DFT results

transition-state theory on r2SCAN+rVV10 predicts that the reaction Mo(C6H6)* + H2 → MoH(C6H6·H)* on amorphous Si3N4 with 4.3 NH2 and 4.3 NH per nm², carrying the product of Mo(C6H6)2 → Mo(C6H6)* + C6H6 (supercell area 1.16 nm², p$_{gas}$ = 10 Pa) (remark: not checked against measurements; a lower path may exist; includes a rearrangement of the surface; its edge-sharing tetrahedra may be unusually reactive; its electronic state is in doubt; one patch of a glass that a learned potential made; the adsorbed molecule has a nearly broken bond; the precursor's own reaction is doubtful; the product can fall back, so it assumes a further step that takes 1 s; the slab has a lower form; with estimated vibrations) has a log10 of the site-normalised net rate (s⁻¹) at 150 °C, parallel reactions not considered of -12.5, a log10 of the site-normalised net rate (s⁻¹) at 250 °C, parallel reactions not considered of -12.1, a log10 of the site-normalised net rate (s⁻¹) at 350 °C, parallel reactions not considered of -11.8 and a log10 of the site-normalised net rate (s⁻¹) at 450 °C, parallel reactions not considered of -11.6.
transition-state theory on optB88-vdW//r2SCAN+rVV10 predicts that the reaction [C4H4N]* + HfCl4 → Cl* + [C4H4N]HfCl3 at a full inhibitor layer of pyrrole (bound by pyrrole + OH* → C4H4N* + H2O; 3.3 per nm²) on a-HfO$_{2}$ with a surface OH coverage of 6.7 per nm² (supercell area 1.19 nm², p$_{gas}$ = 10 Pa) (remark: not checked against measurements; from a constrained structure, not a true saddle; in the adsorbed product the ligand only bridges to the surface; one patch of a glass that a learned potential made; other bonds change too; the products lie above the transition state; with estimated vibrations) has a log10 of the site-normalised net rate (s⁻¹) at 150 °C, parallel reactions not considered of 3.8, a log10 of the site-normalised net rate (s⁻¹) at 250 °C, parallel reactions not considered of 3.0 and a log10 of the site-normalised net rate (s⁻¹) at 350 °C, parallel reactions not considered of 2.4.
transition-state theory on rev-vdW-DF2//r2SCAN+rVV10 gives the reaction Mo(PhEt)(PhEt·H)* + H2 → Mo(PhEt·H)(H2)* + PhEt (with the co-reactant's H-H bond parted) on amorphous SiO2 with 4.1 OH per nm², carrying the product of O-H* + Mo(PhEt)2 → O-Mo(PhEt)(PhEt·H)* (supercell area 1.45 nm², p$_{gas}$ = 10 Pa) (remark: not checked against measurements; a lower path may exist; a structure isn't fully relaxed; one patch of a glass that a learned potential made; the adsorbed product is no minimum; the precursor's own reaction is doubtful; the slab has a lower form; with estimated vibrations) a log10 of the site-normalised net rate (s⁻¹) at 150 °C, parallel reactions not considered of -17.6, a log10 of the site-normalised net rate (s⁻¹) at 250 °C, parallel reactions not considered of -12.8, a log10 of the site-normalised net rate (s⁻¹) at 350 °C, parallel reactions not considered of -9.5 and a log10 of the site-normalised net rate (s⁻¹) at 450 °C, parallel reactions not considered of -7.1.
transition-state theory on r2SCAN+rVV10 gives the reaction Et2S → C2H5S* + C2H5* (Et2S = diethyl sulfide) on clean W(110) surface (supercell area 1.13 nm², p$_{gas}$ = 10 Pa) (remark: this method missed its lab check on sticking probabilities; with estimated vibrations) a log10 of the site-normalised net rate (s⁻¹) at 150 °C, parallel reactions not considered of 4.1, a log10 of the site-normalised net rate (s⁻¹) at 250 °C, parallel reactions not considered of 4.4, a log10 of the site-normalised net rate (s⁻¹) at 350 °C, parallel reactions not considered of 4.3 and a log10 of the site-normalised net rate (s⁻¹) at 450 °C, parallel reactions not considered of 4.3.
transition-state theory on rev-vdW-DF2//r2SCAN+rVV10 predicts that the reaction H2 → H* + H* (with one H going to the surface's O) on Ru(0001) with a (2×2) overlayer of 0.25 ML O in hcp hollow sites (supercell area 1.01 nm², p$_{gas}$ = 10 Pa) (remark: r2SCAN+rVV10 missed its lab check on barriers; the product can fall back, so it assumes a further step that takes 1 s; with estimated vibrations) has a log10 of the site-normalised net rate (s⁻¹) at 150 °C, parallel reactions not considered of -6.9, a log10 of the site-normalised net rate (s⁻¹) at 250 °C, parallel reactions not considered of -7.6, a log10 of the site-normalised net rate (s⁻¹) at 350 °C, parallel reactions not considered of -8.1 and a log10 of the site-normalised net rate (s⁻¹) at 450 °C, parallel reactions not considered of -8.5.
transition-state theory on rev-vdW-DF2//r2SCAN+rVV10 predicts that the reaction [C8H17S]* + MoCl5 → Cl* + [C8H17S]MoCl4 at a full inhibitor layer of 1-octanethiol (bound by OctSH + OH* → C8H17S* + H2O; 4.5 per nm²), less one molecule per cell, on a-Al$_{2}$O$_{3}$ with a surface OH coverage of 7.2 per nm² (supercell area 1.11 nm², p$_{gas}$ = 10 Pa) (remark: not checked against measurements; from a constrained structure, not a true saddle; in the adsorbed product the ligand only bridges to the surface; one patch of a glass that a learned potential made; the slab has a lower form; the true top may be higher; with estimated vibrations) has a log10 of the site-normalised net rate (s⁻¹) at 250 °C, parallel reactions not considered of 1.7, a log10 of the site-normalised net rate (s⁻¹) at 400 °C, parallel reactions not considered of 0.8 and a log10 of the site-normalised net rate (s⁻¹) at 550 °C, parallel reactions not considered of 0.2.
transition-state theory on rev-vdW-DF2//r2SCAN+rVV10 predicts that the reaction [C2H3O2]* + Mo(NMe2)4 → NMe2* + [C2H3O2]Mo(NMe2)3* (Mo(NMe2)4 = tetrakis(dimethylamido)molybdenum) at a full inhibitor layer of acetic acid (bound by AcOH → C2H3O2* + ½ H2; 5.6 per nm²) on TiN (100), bare (supercell area 1.78 nm², p$_{gas}$ = 10 Pa) (remark: not checked against measurements; from a constrained structure, not a true saddle; its electronic state is in doubt; the final products' energy is unknown; with estimated vibrations) has a log10 of the site-normalised net rate (s⁻¹) at 150 °C, parallel reactions not considered of -47.7, a log10 of the site-normalised net rate (s⁻¹) at 250 °C, parallel reactions not considered of -39.9 and a log10 of the site-normalised net rate (s⁻¹) at 350 °C, parallel reactions not considered of -34.5.